First-principles data

## bare Ru(0001), reaction [C6H6N]* + HfCp2Me2 → Me* + [C6H6N]Hf(C5H5)2Me* (HfCp2Me2 = bis(cyclopentadienyl)dimethylhafnium) at a full inhibitor layer of aniline (bound by aniline → C6H6N* + ½ H2; 1.9 per nm²), less one molecule per cell,, 1.57 nm² cell, gas at 10 Pa
transition-state theory on optB88-vdW//r2SCAN+rVV10 results
remark: not checked against measurements; from a constrained structure, not a true saddle; the product can fall back, so it assumes a further step that takes 1 s; with estimated vibrations
base-10 logarithm of the per-site net rate in s⁻¹ at 150 °C, assuming no competing reactions: 4.0
base-10 logarithm of the per-site net rate in s⁻¹ at 250 °C, assuming no competing reactions: 1.8
base-10 logarithm of the per-site net rate in s⁻¹ at 350 °C, assuming no competing reactions: -0.8

## bare TiN(100) slab, reaction EtI → C2H4I* + H* (by C-H scission, with the H going to the surface's N; EtI = iodoethane), 1.16 nm² surface unit cell, gas-phase pressure of 10 Pa
transition-state theory on optB88-vdW//r2SCAN+rVV10 results
remark: r2SCAN+rVV10 missed its lab check on sticking probabilities; a lower path may exist; the product can fall back, so it assumes a further step that takes 1 s; with estimated vibrations
base-10 logarithm of the per-site net rate in s⁻¹ at 150 °C, assuming no competing reactions: -15.6
base-10 logarithm of the per-site net rate in s⁻¹ at 250 °C, assuming no competing reactions: -15.0
base-10 logarithm of the per-site net rate in s⁻¹ at 350 °C, assuming no competing reactions: -14.6
base-10 logarithm of the per-site net rate in s⁻¹ at 450 °C, assuming no competing reactions: -14.3

## bare NiSi(010), in the setting Pnma, whose b is the shortest axis, reaction MoO2Cl2 → MoO2Cl2* (between the inhibitors) at a full inhibitor layer of butanethiol (bound by BuSH → C4H9S* + H*; 4.4 per nm²), less one molecule per cell,, 1.13 nm² cell, gas at 10 Pa
transition-state theory on rev-vdW-DF2//r2SCAN+rVV10 results
remark: not checked against measurements; from a constrained structure, not a true saddle; other bonds change too; the reference layer relaxed to a lower form; the slab has a lower form; the top may be a constrained point on the way into the layer; with estimated vibrations
base-10 logarithm of the per-site net rate in s⁻¹ at 250 °C, assuming no competing reactions: -0.3
base-10 logarithm of the per-site net rate in s⁻¹ at 400 °C, assuming no competing reactions: -0.9
base-10 logarithm of the per-site net rate in s⁻¹ at 550 °C, assuming no competing reactions: -3.2

## clean (111) facet of Cu, reaction Co(CO)3(NO) → O* + C3CoNO3*, 0.88 nm² surface unit cell, gas-phase pressure of 10 Pa
transition-state theory on r2SCAN+rVV10 results
remark: this method missed its lab check on sticking probabilities; the product can fall back, so it assumes a further step that takes 1 s
base-10 logarithm of the per-site net rate in s⁻¹ at 250 °C, assuming no competing reactions: 2.9
base-10 logarithm of the per-site net rate in s⁻¹ at 350 °C, assuming no competing reactions: 1.9
base-10 logarithm of the per-site net rate in s⁻¹ at 450 °C, assuming no competing reactions: -0.1

## hydroxylated m-HfO2(-111) (2.3 terminal OH/nm², 2.3 bridging OH/nm²), reaction Ru(tmm)(CO)3 → RuC7H6O3* (in which the surface's O-H bond parts; Ru(tmm)(CO)3 = tricarbonyl(trimethylenemethane)ruthenium), 1.31 nm² surface unit cell, gas-phase pressure of 10 Pa
transition-state theory on HSE06-D3(BJ)//r2SCAN+rVV10 results
remark: r2SCAN+rVV10 missed its lab check on sticking probabilities; the product can fall back, so it assumes a further step that takes 1 s
base-10 logarithm of the per-site net rate in s⁻¹ at 150 °C, assuming no competing reactions: -4.6
base-10 logarithm of the per-site net rate in s⁻¹ at 250 °C, assuming no competing reactions: -6.6
base-10 logarithm of the per-site net rate in s⁻¹ at 350 °C, assuming no competing reactions: -8.0
base-10 logarithm of the per-site net rate in s⁻¹ at 450 °C, assuming no competing reactions: -9.0

## hydroxylated rutile SnO2(110), with 4.7 terminal OH and 4.7 bridging OH per nm², reaction O-[C3H9Si]* + MoO2Cl2 → O-MoO2Cl* + [C3H9Si]Cl at a full inhibitor layer of (dimethylamino)trimethylsilane (bound by SiMe3(NMe2) + H* → SiC3H9* + C2H7N; 2.3 per nm²), 1.29 nm² surface unit cell, gas-phase pressure of 10 Pa
transition-state theory on rev-vdW-DF2//r2SCAN+rVV10 results
remark: not checked against measurements; an unconfirmed saddle; sensitive to the slab's thickness; with estimated vibrations
base-10 logarithm of the per-site net rate in s⁻¹ at 250 °C, assuming no competing reactions: -20.9
base-10 logarithm of the per-site net rate in s⁻¹ at 400 °C, assuming no competing reactions: -16.3
base-10 logarithm of the per-site net rate in s⁻¹ at 550 °C, assuming no competing reactions: -13.3

## hydroxylated wurtzite ZnO(0001), with 5.6 bridging OH per nm², reaction O-H* + HfCl4 → O-HfCl3* + HCl at a full inhibitor layer of aniline (bound by aniline + OH* → C6H6N* + H2O; 4.9 per nm²), less one molecule per cell,, 1.44 nm² cell, gas at 10 Pa
transition-state theory on optB88-vdW//r2SCAN+rVV10 results
remark: not checked against measurements; from a constrained structure, not a true saddle; other bonds change too; the polar slab has an unscreened field; the reference layer relaxed to a lower form; the true top may be higher; with estimated vibrations
base-10 logarithm of the per-site net rate in s⁻¹ at 150 °C, assuming no competing reactions: -10.5
base-10 logarithm of the per-site net rate in s⁻¹ at 250 °C, assuming no competing reactions: -8.7
base-10 logarithm of the per-site net rate in s⁻¹ at 350 °C, assuming no competing reactions: -7.4

## amorphous SiO2 with 4.1 OH per nm², reaction O-H* + Ru(EtCp)2 → O-Ru(EtCp)* + EtCpH (Ru(EtCp)2 = bis(ethylcyclopentadienyl)ruthenium) at a full inhibitor layer of dichlorodimethylsilane (bound by SiMe2Cl2 + H* → SiC2H6Cl* + HCl; 2.8 per nm²), 1.45 nm² cell, gas at 10 Pa
transition-state theory on optB88-vdW//r2SCAN+rVV10 results
remark: not checked against measurements; one patch of a glass that a learned potential made; the slab has a lower form; with estimated vibrations
base-10 logarithm of the per-site net rate in s⁻¹ at 150 °C, assuming no competing reactions: -19.8

## a-Al2O3 with a surface OH coverage of 7.2 per nm², reaction MoCl5 → MoCl4* + Cl* at a full inhibitor layer of benzoic acid (bound by PhCOOH + OH* → C7H5O2* + H2O; 4.5 per nm²), 1.11 nm² surface unit cell, gas-phase pressure of 10 Pa
transition-state theory on optB88-vdW//r2SCAN+rVV10 results
remark: not checked against measurements; from a constrained structure, not a true saddle; one patch of a glass that a learned potential made; the final products' energy is unknown; the slab has a lower form; with estimated vibrations
base-10 logarithm of the per-site net rate in s⁻¹ at 250 °C, assuming no competing reactions: -44.3
base-10 logarithm of the per-site net rate in s⁻¹ at 400 °C, assuming no competing reactions: -35.0
base-10 logarithm of the per-site net rate in s⁻¹ at 550 °C, assuming no competing reactions: -29.0

## clean (110) facet of Mo, reaction MoO2Cl2 → MoO2Cl2* (between the inhibitors) at a full inhibitor layer of hexanethiol (bound by HexSH → C6H13S* + ½ H2; 5.9 per nm²), less one molecule per cell,, 1.54 nm² surface unit cell, gas-phase pressure of 10 Pa
transition-state theory on optB88-vdW//r2SCAN+rVV10 results
remark: not checked against measurements; from a constrained structure, not a true saddle; the adsorbed precursor is ionized, so this holds only at about one per cell; the inhibitors move aside, over an unknown barrier; the reference layer relaxed to a lower form; the top may be a constrained point on the way into the layer; with estimated vibrations
base-10 logarithm of the per-site net rate in s⁻¹ at 250 °C, assuming no competing reactions: 0.5
base-10 logarithm of the per-site net rate in s⁻¹ at 400 °C, assuming no competing reactions: 0.3
base-10 logarithm of the per-site net rate in s⁻¹ at 550 °C, assuming no competing reactions: 0.2

## clean (110) facet of W, reaction [C4H9S]* + Hf(OiPr)4 → OiPr* + [C4H9S]Hf(OiPr)3 (Hf(OiPr)4 = tetraisopropoxohafnium) at a full inhibitor layer of butanethiol (bound by BuSH → C4H9S* + ½ H2; 6.1 per nm²), less one molecule per cell,, 1.48 nm² surface unit cell, gas-phase pressure of 10 Pa
transition-state theory on rev-vdW-DF2//r2SCAN+rVV10 results
remark: not checked against measurements; from a constrained structure, not a true saddle; the final products' energy is unknown; the reference layer relaxed to a lower form; with estimated vibrations
base-10 logarithm of the per-site net rate in s⁻¹ at 150 °C, assuming no competing reactions: -81.8
base-10 logarithm of the per-site net rate in s⁻¹ at 250 °C, assuming no competing reactions: -67.2
base-10 logarithm of the per-site net rate in s⁻¹ at 350 °C, assuming no competing reactions: -57.3

## hydroxylated hexagonal La2O3(0001), with 10.0 OH per nm², reaction Hf(NMe2)4 → Hf(NMe2)3* + NMe2* (Hf(NMe2)4 = tetrakis(dimethylamido)hafnium), 1.20 nm² cell, gas at 10 Pa
transition-state theory on optB88-vdW//r2SCAN+rVV10 results
remark: r2SCAN+rVV10 missed its lab check on sticking probabilities; a lower path may exist; includes a rearrangement of the surface; the product can fall back, so it assumes a further step that takes 1 s; the slab has a lower form; the surface has many forms, and lower ones may exist; with estimated vibrations
base-10 logarithm of the per-site net rate in s⁻¹ at 150 °C, assuming no competing reactions: -3.5
base-10 logarithm of the per-site net rate in s⁻¹ at 250 °C, assuming no competing reactions: -6.7
base-10 logarithm of the per-site net rate in s⁻¹ at 350 °C, assuming no competing reactions: -9.0
base-10 logarithm of the per-site net rate in s⁻¹ at 450 °C, assuming no competing reactions: -10.7

## bare NiAl(110) slab, reaction [C4H9S]* + HfCl4 → Cl* + [C4H9S]HfCl3 at a full inhibitor layer of butanethiol (bound by BuSH → C4H9S* + ½ H2; 6.5 per nm²), less one molecule per cell,, 0.92 nm² surface unit cell, gas-phase pressure of 10 Pa
transition-state theory on optB88-vdW//r2SCAN+rVV10 results
remark: not checked against measurements; a structure isn't fully relaxed; from a constrained structure, not a true saddle; the final products' energy is unknown; the reference layer relaxed to a lower form; the top may be a constrained point on the way into the layer; with estimated vibrations
base-10 logarithm of the per-site net rate in s⁻¹ at 150 °C, assuming no competing reactions: -37.8
base-10 logarithm of the per-site net rate in s⁻¹ at 250 °C, assuming no competing reactions: -30.6
base-10 logarithm of the per-site net rate in s⁻¹ at 350 °C, assuming no competing reactions: -25.6

## bare cubic TaN(100), distorted, reaction pyridine → C5H4N* + H* (by C-H scission, on the surface's metal atoms), 1.54 nm² cell, gas at 10 Pa
transition-state theory on optB88-vdW//r2SCAN+rVV10 results
remark: r2SCAN+rVV10 missed its lab check on sticking probabilities; a structure isn't fully relaxed; assumes that the H is carried off; its electronic state is in doubt; the ideal slab's distortion is peculiar to this cell
base-10 logarithm of the per-site net rate in s⁻¹ at 150 °C, assuming no competing reactions: 0.6
base-10 logarithm of the per-site net rate in s⁻¹ at 250 °C, assuming no competing reactions: 3.2
base-10 logarithm of the per-site net rate in s⁻¹ at 350 °C, assuming no competing reactions: 4.3
base-10 logarithm of the per-site net rate in s⁻¹ at 450 °C, assuming no competing reactions: 4.3

## amorphous Si3N4 with 4.3 NH2 and 4.3 NH per nm², carrying the product of RuCpEt(CO)2 → RuC9H10O2* (with new covalent bonds), reaction Ru(C5H5)Et(CO)2* + H2 → RuH(C5H5)(CO)2* + C2H6, 1.16 nm² surface unit cell, gas-phase pressure of 10 Pa
transition-state theory on optB88-vdW//r2SCAN+rVV10 results
remark: not checked against measurements; a higher saddle may lie on the way; an approximate top, which may be no true saddle; its edge-sharing tetrahedra may be unusually reactive; one patch of a glass that a learned potential made; the adsorbed and transition states count from slightly different forms of the surface; the reference surface relaxed to a lower form; the slab has a lower form; with estimated vibrations
base-10 logarithm of the per-site net rate in s⁻¹ at 150 °C, assuming no competing reactions: -18.5
base-10 logarithm of the per-site net rate in s⁻¹ at 250 °C, assuming no competing reactions: -14.5
base-10 logarithm of the per-site net rate in s⁻¹ at 350 °C, assuming no competing reactions: -11.8
base-10 logarithm of the per-site net rate in s⁻¹ at 450 °C, assuming no competing reactions: -9.8

## Cu2O(100) with 5.6 bridging OH per nm² (a model of copper's native oxide), carrying the product of O-H* + RuCpEt(CO)2 → O-RuEt(CO)2* + CpH, reaction RuEt(CO)2* + H2 → RuH(CO)2* + C2H6, 1.43 nm² cell, gas at 10 Pa
transition-state theory on r2SCAN+rVV10 results
remark: not checked against measurements; a higher saddle may lie on the way; its electronic state is in doubt; the path was followed in a higher electronic state; the precursor's own reaction is doubtful
base-10 logarithm of the per-site net rate in s⁻¹ at 150 °C, assuming no competing reactions: -9.9
base-10 logarithm of the per-site net rate in s⁻¹ at 250 °C, assuming no competing reactions: -7.5
base-10 logarithm of the per-site net rate in s⁻¹ at 350 °C, assuming no competing reactions: -5.9
base-10 logarithm of the per-site net rate in s⁻¹ at 450 °C, assuming no competing reactions: -4.7

## H-passivated Si(100)-2×1 with each dimer atom bonded to one H, reaction Si-H* + MoO2Cl2 → Si-MoO2Cl* + HCl (with one of its O inserted into a bond of the surface), 1.18 nm² surface unit cell, gas-phase pressure of 10 Pa
transition-state theory on rev-vdW-DF2//r2SCAN+rVV10 results
remark: this method missed its lab check on sticking probabilities; a lower, reacted state exists; a spin crossing wasn't calculated; a structure isn't fully relaxed; other bonds change too; the saddle may be that of another motion; with estimated vibrations
base-10 logarithm of the per-site net rate in s⁻¹ at 150 °C, assuming no competing reactions: -9.0
base-10 logarithm of the per-site net rate in s⁻¹ at 250 °C, assuming no competing reactions: -7.2
base-10 logarithm of the per-site net rate in s⁻¹ at 350 °C, assuming no competing reactions: -6.0
base-10 logarithm of the per-site net rate in s⁻¹ at 450 °C, assuming no competing reactions: -5.1

## amorphous MoO3 surface bearing 4.1 OH groups per square nanometer, a model of the native oxide on Mo metal, reaction O-H* + Ru(EtCp)2 → O-Ru(EtCp)* + EtCpH (Ru(EtCp)2 = bis(ethylcyclopentadienyl)ruthenium) at a full inhibitor layer of butanethiol (bound by BuSH + OH* → C4H9S* + H2O; 4.1 per nm²), less one molecule per cell,, 1.46 nm² surface unit cell, gas-phase pressure of 10 Pa
transition-state theory on rev-vdW-DF2//r2SCAN+rVV10 results
remark: not checked against measurements; a spectator ligand has slipped on or left its metal; from a constrained structure, not a true saddle; its electronic state is in doubt; one patch of a glass that a learned potential made; other bonds change too; with estimated vibrations
base-10 logarithm of the per-site net rate in s⁻¹ at 150 °C, assuming no competing reactions: -15.9
base-10 logarithm of the per-site net rate in s⁻¹ at 250 °C, assuming no competing reactions: -13.1
base-10 logarithm of the per-site net rate in s⁻¹ at 350 °C, assuming no competing reactions: -11.1

## hydroxylated m-ZrO2(-111) with 4.5 nm⁻² bridging OH, after O-H* + MoO2Br2 → O-MoO2Br* + HBr, reaction MoO2Br* + H2 → MoHOBr(OH)*, 1.33 nm² surface unit cell, gas-phase pressure of 10 Pa
transition-state theory on ωB97M-V//r2SCAN+rVV10 results
remark: not checked against measurements; the product can fall back, so it assumes a further step that takes 1 s; with estimated vibrations
base-10 logarithm of the per-site net rate in s⁻¹ at 150 °C, assuming no competing reactions: -17.9
base-10 logarithm of the per-site net rate in s⁻¹ at 250 °C, assuming no competing reactions: -14.2
base-10 logarithm of the per-site net rate in s⁻¹ at 350 °C, assuming no competing reactions: -13.4
base-10 logarithm of the per-site net rate in s⁻¹ at 450 °C, assuming no competing reactions: -13.2

## H-passivated Ge(100)-2×1 with each dimer atom bonded to one H, reaction Ge-H* + MoCl5 → Ge-Cl* + MoHCl4, 1.28 nm² surface unit cell, gas-phase pressure of 10 Pa
transition-state theory on r2SCAN+rVV10 results
remark: this method missed its lab check on sticking probabilities; a lower path may exist; an electron probably moves on adsorption; with estimated vibrations
base-10 logarithm of the per-site net rate in s⁻¹ at 150 °C, assuming no competing reactions: 1.3
base-10 logarithm of the per-site net rate in s⁻¹ at 250 °C, assuming no competing reactions: 0.9
base-10 logarithm of the per-site net rate in s⁻¹ at 350 °C, assuming no competing reactions: 0.6
base-10 logarithm of the per-site net rate in s⁻¹ at 450 °C, assuming no competing reactions: 0.5

## bare C54 TiSi2(001) surface, reaction Hf(MeCp)2Me2 → C14H19Hf* + H* (by C-H scission; Hf(MeCp)2Me2 = dimethylbis(methylcyclopentadienyl)hafnium), 1.57 nm² surface unit cell, gas-phase pressure of 10 Pa
transition-state theory on optB88-vdW//r2SCAN+rVV10 results
remark: r2SCAN+rVV10 missed its lab check on sticking probabilities; assumes that the H is carried off; includes a rearrangement of the surface; other bonds change too; the slab has a lower form
base-10 logarithm of the per-site net rate in s⁻¹ at 150 °C, assuming no competing reactions: 2.2
base-10 logarithm of the per-site net rate in s⁻¹ at 250 °C, assuming no competing reactions: 3.7
base-10 logarithm of the per-site net rate in s⁻¹ at 350 °C, assuming no competing reactions: 3.9
base-10 logarithm of the per-site net rate in s⁻¹ at 450 °C, assuming no competing reactions: 3.3

## model native oxide of W: a-WO3, 4.1 OH nm⁻², reaction Mo(MeCp)(CO)2(NO) → Mo(MeCp)(CO)(NO)* + CO (Mo(MeCp)(CO)2(NO) = dicarbonyl(methylcyclopentadienyl)(nitrosyl)molybdenum), 1.46 nm² surface unit cell, gas-phase pressure of 10 Pa
transition-state theory on optB88-vdW//r2SCAN+rVV10 results
remark: r2SCAN+rVV10 missed its lab check on sticking probabilities; a lower path may exist; one patch of a glass that a learned potential made; with estimated vibrations
base-10 logarithm of the per-site net rate in s⁻¹ at 150 °C, assuming no competing reactions: -5.4
base-10 logarithm of the per-site net rate in s⁻¹ at 250 °C, assuming no competing reactions: -4.6
base-10 logarithm of the per-site net rate in s⁻¹ at 350 °C, assuming no competing reactions: -4.1
base-10 logarithm of the per-site net rate in s⁻¹ at 450 °C, assuming no competing reactions: -3.7